DFT results

According to r2SCAN+rVV10, wurtzite AlN alloyed with In and Lu at 8.33% and 8.33% of the cation sites, respectively (stress-free, Al$_{40}$In$_4$Lu$_4$N$_{48}$ SQS supercell, one configuration) (remark: this method missed its lab check) has an ε∞ (E ⊥ c) of 4.62 and an ε$_{zz}$^∞ (z ∥ c) of 4.80. According to PBEsol, wurtzite-type AlN with yttrium substituted on 41.7% of the cation sites (stress-free, Al$_{28}$Y$_{20}$N$_{48}$ SQS supercell, one configuration) (remark: the same calculation in r2SCAN+rVV10 missed its lab check) has an ε∞ (E ⊥ c) of 5.89 and an ε$_{zz}$^∞ (z ∥ c) of 5.99. According to PBEsol, wurtzite AlN alloyed with Zn and Si at 25% and 25% of the cation sites, respectively (stress-free, Al$_{24}$Zn$_{12}$Si$_{12}$N$_{48}$ SQS supercell, one configuration) (remark: the same calculation in r2SCAN+rVV10 missed its lab check) has an ε∞ (E ⊥ c) of 5.03 and an ε$_{zz}$^∞ (z ∥ c) of 5.23. According to LDA, wurtzite GaN with As on 8.33% of the anion sites (stress-free, Ga48N44As4 cell) (remark: the same calculation in r2SCAN+rVV10 missed its lab check) has an ε∞ (E ⊥ c) of 6.39 and an ε$_{zz}$^∞ (z ∥ c) of 6.79. According to r²SCAN, wurtzite-type Al$_{0.75}$Sc$_{0.25}$N with lanthanum substituted on 12.5% of the cation sites (stress-free, Al$_{30}$Sc$_{12}$La$_6$N$_{48}$ SQS supercell, one configuration) (remark: the same calculation in r2SCAN+rVV10 missed its lab check) has an ε∞ (E ⊥ c) of 5.44 and an ε$_{zz}$^∞ (z ∥ c) of 5.60. At the PBEsol level, cation-deficient wurtzite ZnO with 4.17% of cation sites vacant to compensate Sn on 4.17% of cation sites (stress-free, Zn$_{44}$Sn$_2$O$_{48}$ SQS supercell, one configuration) (remark: the same calculation in r2SCAN+rVV10 missed its lab check; the gap is narrow, which makes responses unsure) shows an ε∞ (E ⊥ c) of 5.44 and an ε$_{zz}$^∞ (z ∥ c) of 5.40. At the r2SCAN+rVV10 level, wurtzite AlN with Zr on 6.25% of the cation sites and compensating vacancies on 2.08% of the cation sites (stress-free, one quasi-random Al44Zr3N48 cell) (remark: this method missed its lab check) shows an ε∞ (E ⊥ c) of 4.45 and an ε$_{zz}$^∞ (z ∥ c) of 4.67. According to PBEsol, wurtzite AlN alloyed with Mg and Si at 8.33% and 8.33% of the cation sites, respectively ((0001) epitaxial film, -2% biaxial strain, alloy modeled by one Al$_{40}$Mg$_4$Si$_4$N$_{48}$ SQS) (remark: the same calculation in r2SCAN+rVV10 missed its lab check) has an ε∞ (E ⊥ c) of 4.52 and an ε$_{zz}$^∞ (z ∥ c) of 4.82. At the r²SCAN level, wurtzite GaN with Y on 8.33% of the cation sites ((0001) film at -2% biaxial strain, one quasi-random Ga44Y4N48 cell) (remark: the same calculation in r2SCAN+rVV10 missed its lab check) shows an ε∞ (E ⊥ c) of 5.45 and an ε$_{zz}$^∞ (z ∥ c) of 5.74. At the PBEsol level, wurtzite GaN with Gd on 8.33% of the cation sites ((0001) film at +1% biaxial strain, one quasi-random Ga44Gd4N48 cell) (remark: the same calculation in r2SCAN+rVV10 missed its lab check) shows an ε∞ (E ⊥ c) of 6.24 and an ε$_{zz}$^∞ (z ∥ c) of 6.34. According to r²SCAN, wurtzite AlN with Zn on 18.8% of the cation sites and compensating vacancies on 6.25% of the N sites (stress-free, one quasi-random Al39Zn9N45 cell) (remark: the same calculation in r2SCAN+rVV10 missed its lab check) has an ε∞ (E ⊥ c) of 4.51 and an ε$_{zz}$^∞ (z ∥ c) of 4.82. According to r2SCAN+rVV10, cation-deficient wurtzite GaN with 6.25% of cation sites vacant to compensate Si on 18.8% of cation sites (stress-free, Ga$_{36}$Si$_9$N$_{48}$ SQS supercell, one configuration) (remark: this method missed its lab check) has an ε∞ (E ⊥ c) of 5.05 and an ε$_{zz}$^∞ (z ∥ c) of 5.19.